ordered Hf0.25Zr0.75S2 (space group C2/c); PBE; volume: 21.0 A^3/atom
PdCoSi2 (space group Pmc21); PBEsol (remark: doubtful: it includes the strain energy of another functional's geometry); formation energy: -0.58 eV/atom